- free-standing ZrO2 slab (parent phase: polar orthorhombic Pca21, orientation: (111), cation layers: 2), c-axis polarization, 4 H2O added to each side of the slab, in-plane cell area 46 Å²: r²SCAN+rVV10 (remark: the same calculation in HSE06 missed its lab check; some molecules are loosely bound and turn easily; sensitive to the arrangement of H; the k-mesh can miss a band edge) ionisation energy (from the bulk band edge, polarization's positive face) 5.78 eV, ionisation energy (from the bulk band edge, polarization's negative face) 6.08 eV
- free-standing HfO2 slab (parent phase: polar orthorhombic Pca21, orientation: (011), cation layers: 8), c-axis polarization, 1 HF added to each side of the slab, in-plane cell area 37 Å²: one-shot HSE06 on r²SCAN+rVV10 orbitals and geometries (remark: not checked against measurements; it may have no barrier to the lower form; sensitive to the arrangement of H; only metastable; the k-mesh can miss a band edge) ionisation energy (polarization's positive face) 6.97 eV, ionisation energy (polarization's negative face) 9.24 eV, electron affinity (polarization's positive face) 2.45 eV, electron affinity (polarization's negative face) 4.71 eV, calculated band gap (counting any surface states) 4.53 eV